crystal	system	theory	remark	bond dissociation energy D_0 [eV]
gas-phase dissociation AlHPh → AlPh + H	-	CCSD(T)//ωB97X-D3(BJ)	not checked against measurements	1.95
gas-phase dissociation Mo(NtBu)Me2 → MoMe2 + NtBu	-	B2GP-PLYP-D3(BJ)//ωB97X-D3(BJ)	not checked against measurements	4.80
reaction CH<sub>3</sub>CHF(g) → C<sub>2</sub>H<sub>3</sub>F(g) + H(g)	parent molecule: 1-fluoroethyl radical	B2GP-PLYP-D3(BJ)//ωB97X-D3(BJ)	not checked against measurements	1.53
gas-phase dissociation AlCl2(NEt2) → AlCl(NEt2) + Cl	-	ωB97M-V//ωB97X-D3(BJ)	not checked against measurements	5.21
gas-phase dissociation 1-C6H12 → CH3CH2CH2CHCHCH2 + H	parent molecule: 1-hexene	B2GP-PLYP-D3(BJ)//ωB97X-D3(BJ)	not checked against measurements	3.51
the gas-phase dissociation BuPO3H2 → CH3CH2CH2CH2P(O)OH + OH	parent molecule: butylphosphonic acid	PBE0-D3(BJ)//ωB97X-D3(BJ)	not checked against measurements	4.92
gas-phase dissociation SiMe(OH) → Si(OH) + CH3	-	PBE0-D3(BJ)//ωB97X-D3(BJ)	not checked against measurements	3.07
gas-phase dissociation SeMe(vinyl) → Se(vinyl) + CH3	-	B2GP-PLYP-D3(BJ)//ωB97X-D3(BJ)	not checked against measurements	2.55
gas-phase dissociation Ir(CO)(CNMe) → Ir(CO) + CNMe	CNMe: methyl isocyanide	r2SCAN-D4//ωB97X-D3(BJ)	not checked against measurements	2.51
reaction Nb(OH)4(g) → Nb(OH)3(g) + OH(g)	-	r2SCAN-D4//ωB97X-D3(BJ)	not checked against measurements; a ground state's spin is unsure	4.73
reaction RuO<sub>2</sub>I<sub>2</sub>(g) → RuOI<sub>2</sub>(g) + O(g)	-	r2SCAN-D4//ωB97X-D3(BJ)	not checked against measurements; a ground state's spin is unsure	4.54
gas-phase dissociation AlH(NHtBu) → AlH + NHtBu	-	ωB97M-V//ωB97X-D3(BJ)	not checked against measurements	2.64
the gas-phase dissociation PdOCl → PdO + Cl	-	r2SCAN-D4//ωB97X-D3(BJ)	not checked against measurements	3.51
gas-phase dissociation VEtCl3 → VCl3 + C2H5	-	r2SCAN-D4//ωB97X-D3(BJ)	not checked against measurements	1.83
the gas-phase dissociation SiBrI2 → SiBrI + I	-	CCSD(T)//ωB97X-D3(BJ)	not checked against measurements	1.41
vapor-phase dissociation of [ZnF<sub>2</sub>]2 to two ZnF<sub>2</sub> molecules	-	PBE0-D3(BJ)//ωB97X-D3(BJ)	not checked against measurements	1.24